Calculated properties

formula	space group	system	functional	remark	result
α-cristobalite SiO2(101) with 4.9 single silanols per nm²	-	surface O atom (bonded to Si, and to Cu of the adsorbate; 0.2 Å below the adsorbate-free surface's top heavy atom) beside the adsorbed product of the step O-H* + Cu(hfac)2 → O-Cu(hfac)* + Hhfac, coverage 0.61 per nm²	r²SCAN on r²SCAN+rVV10 geometries	the product may have lower forms	Bader charge of O (ground state) -1.39 e; Bader charge of O (with the core hole, counting its charge) -0.82 e; local spin moment of O (ground state) 0.12 μB; local spin moment of O (with the core hole) 0.01 μB
Si(100)-(2×1) with the dangling bond of each dimer atom saturated by H	-	band of the antisymmetric C-H stretch of CH2 bonded to C and Si (mixed with the antisymmetric C-H stretch of CH2 bonded to two C; one mode per cell) at the reacting site after the step Si-H* + Si(nPr)Cl3 → Si-Si(nPr)Cl2* + HCl, cell area 1.2 nm²	DFT (PBEsol)	not checked against measurements; the product may have lower forms	infrared intensity (per cell, field normal to the surface) 0.8 km/mol
amorphous oxide of Ga and Zn in the atomic ratio 5:1	-	O atom (bonded to 2 Ga and 1 Zn; 3.01 Å from the defect) at an O vacancy holding one H (charge -1; as H on metal; the missing O was bonded to 3 Ga; nearest metals Ga at 1.5 Å, Ga at 1.5 Å, Ga at 1.8 Å, Ga at 3.3 Å and Ga at 3.5 Å)	r2SCAN meta-GGA	not checked against measurements; a learned potential made the glass; metals trap two of the electrons; without the cell's charged background, about 0.2 eV higher per unit of positive charge; with the core hole its sign may differ	initial-state O 1s binding-energy shift (relative to its element's mean in the defect-free film) 0.21 eV; initial-state O 1s binding-energy shift (relative to the same atom without the defect) -0.06 eV
H transfer from adsorbed SiH₃Cl to the surface, leaving adsorbed SiH₂Cl, on Si-terminated C54-TiSi₂(111) already bearing 3.7 N(CH₃)₂ per square nanometer	-	surface cell area 1.36 nm²	optB88-vdW//rev-vdW-DF2	not checked against measurements; an adsorbed state may be short-lived; it may split as it lands; the layer rearranges into a higher form than its reference, and a lower one may exist	reaction energy (each species adsorbed separately) -0.20 eV
reaction Rh(hfac)(CO)2(g) + 2 HCOOH(g) → Rh(s) + CF3CHO(g) + 7 CO(g) + 1/2 H2(g) + 3 HF(g)	-	hfac: hexafluoroacetylacetonate	rev-vdW-DF2	this method missed its lab check, putting depositions too far uphill	electronic reaction energy 6.03 eV; reaction free energy with each gas at 1 bar (200 °C) -0.92 eV; reaction free energy with each gas at 1 bar (300 °C) -2.22 eV; reaction free energy with each gas at 1 bar (400 °C) -3.51 eV
W	Im3̄m, #229	ordered alloy with Pt substituting for 1 of 16 W atoms, W₁₅Pt (Pm-3m), neutral cell, [100] uniaxial tension with lateral and shear stresses relaxed	r2SCAN meta-GGA	-	transverse strain (perpendicular to the load and to [010], at 1% tensile strain) -0.3 %; transverse strain (perpendicular to the load and to [010], at 2.5% tensile strain) -0.8 %; transverse strain (perpendicular to the load and to [010], at 5% tensile strain) -1.5 %; transverse strain (perpendicular to the load and to [010], at 7.5% tensile strain) -2.3 %; transverse strain (perpendicular to the load and to [010], at 10% tensile strain) -3.2 %; transverse strain (perpendicular to the load and to [010], at 12.5% tensile strain) -4.1 %
a free-standing (0001) film of 6 cation layers cut from wurtzite (P63mc) ZnO	-	2×2 cell, with 2 × (OH⁻ added on the positive face and H⁺ added on the negative face) per 36 Å² cell	r²SCAN+rVV10	not checked against measurements	mean bond length in cation layer 1 (counted from the polarization's positive face) 2.029 Å; mean bond length in cation layer 2 (counted from the polarization's positive face) 1.975 Å; mean bond length in cation layer 3 (counted from the polarization's positive face) 1.972 Å; mean bond length in cation layer 4 (counted from the polarization's positive face) 1.971 Å; mean bond length in cation layer 5 (counted from the polarization's positive face) 1.972 Å; mean bond length in cation layer 6 (counted from the polarization's positive face) 1.956 Å
(CH₃)₂NNH₂* → CH₃N(CH₂)NH₂* + H* on Ru(0001) at a DMBD precoverage of 1.3 nm⁻²	-	1.59 nm² cell, dmbd: 2,3-dimethylbutadiene	optB88-vdW//rev-vdW-DF2	the same calculation in rev-vdW-DF2 missed its lab check on clean surfaces' barriers; the clean surface's cell may differ in width	energy of the transition state less that on the clean surface, both relative to the gas 0.37 eV
clean r-TiO₂(110)	-	reaction N2H4 → NHNH2* + H* (dissociative adsorption), 1.15 nm² surface cell	r²SCAN+rVV10	sensitive to the slab's thickness	H-O distance at the transition state (a bond that the reaction forms) 1.13 Å; N-Ti distance at the transition state (a bond that the reaction forms) 2.12 Å; H-N distance at the transition state (a bond that the reaction breaks) 1.43 Å; lower bound on the transition state's imaginary frequency 570 cm-1
ScAl7N8	Cm	interstitial W, an ordered alloy	r2SCAN meta-GGA	the spin is unsure; a lower state may be missing	local moment on the W atom (charge -1, in its PAW sphere) 0.01 μB; local moment on the W atom (charge -2, in its PAW sphere) 0.48 μB
amorphous HfO₂ with 6.7 F atoms/nm²	-	surface Hf atom (bonded to 6 O, and to O of the adsorbate; 3.9 Å below the adsorbate-free surface's top heavy atom) beside intact adsorbed HCOOH, areal coverage of 0.84 per square nanometer	r²SCAN+rVV10	one small patch, and a learned potential made the glass; the surface is metastable, as it has a lower form; at best metastable, as a reacted form is lower; a bond of the surface opens	shortest bond length Hf-O 2.06 Å; longest bond length Hf-O 2.27 Å; bond length Hf-O (to the adsorbate) 2.23 Å
S-vacancy–2H complex near the interface of an amorphous Al₂O₃ overlayer on monolayer MoS₂	-	1.5 Å from interface 1, on the MoS₂ monolayer side	r²SCAN+rVV10	one site in one model; the same calculation in HSE06 missed its lab check	transition level above valence band of monolayer MoS2 (+2/+1) 0.54 eV; transition level above valence band of monolayer MoS2 (+1/0) 1.01 eV
diamond (C)	-	substitutional oxygen atom paired with a substitutional oxygen atom, charge +1, spin 1/2, about Cs symmetry, nucleus: O with 2 C at 1.40 Å, part of the defect, 2.03 Å from the atom with the most spin	r²SCAN on HSE06 geometries	-	quadrupole coupling eQVzz/h of ¹⁷O -12.4 MHz; net spin on the atom (in its Voronoi cell) 0.098 electrons
clean β-Si₃N₄(0001) slab	-	O atom (in C12H9Co2O6; bonded to C, and to Si of the surface; O-C 1.32 Å, O-surface Si 1.69 Å; one of 2 alike) of reacted dicobalt hexacarbonyl tert-butylacetylene (split into C12H9Co2O6 (on N and Si) and H (on N)), areal coverage of 0.67 per square nanometer	PBEsol ΔSCF on r²SCAN+rVV10 geometries	its lab check passed, but had no case like this; the surface is metastable, as it has a lower form; other products may be lower	core-level O 1s binding energy (from the vacuum level of the adsorbate-free surface, calibrated to one measured line) 537.91 eV
Re_3/GaN(101̄0) (clean surface)	-	lowest-energy structure found, unreacted with the surface	r²SCAN+rVV10	this method missed its lab check	energy per atom relative to the bulk metal 3.20 eV; binding energy per atom against free atoms (positive if bound) 4.76 eV
non-crystalline In–Ga–Zn oxide with [In]:[Ga]:[Zn] = 2:1:3	-	In atom (bonded to 6 O; 3.69 Å from the defect) at an O vacancy holding one H (charge -1; as H on metal; the missing O was bonded to 2 In and 1 Ga; nearest metals Ga at 2.0 Å, In at 2.4 Å, In at 2.4 Å, Zn at 3.1 Å and Ga at 3.1 Å)	HSE06 on r²SCAN geometries	such values missed their lab check, which had only other elements; a learned potential made the glass; it may ionize in a larger cell; metals trap two of the electrons, and in HSE06 such forms are almost never as stable as charge +1; includes a lasting rearrangement of the glass	quadrupole coupling C_Q of ¹¹⁵In 171 MHz